AlHCl adsorbed on the Al/Ir-terminated IrAl(110) surface by rev-vdW-DF2 (remark: a bond is so stretched that an adsorbate may be little more than its pieces) → shortest bond from adsorbate Al to surface Ir 2.38 Å, shortest bond from adsorbate Al to surface Al 2.92 Å, shortest bond from adsorbate H to surface Ir 1.64 Å, Al-Cl bond length within the adsorbate 2.10 Å